Compound  Symmetry  System  Method  Remark  Result
MgZn4SSe4  Imm2  on the lattice of MgCd4SSe4  PBEsol  -  mean distance to the closest neighbouring atom 2.579 Å; mean bond length between the Zn site and its 4 nearest neighbours 2.585 Å
NiPO3  -  nanosheet  r2SCAN  not the ground state  ionization energy 7.7 eV
In2AlPAs2  Cm  at 4.5 GPa  PBEsol  -  computed minimum direct band gap 1.091 eV
SnGe3  P-6m2  +2% biaxial strain in the (0001) plane, other dimensions held  B3PW91  doubtful  computed minimum direct band gap 0.475 eV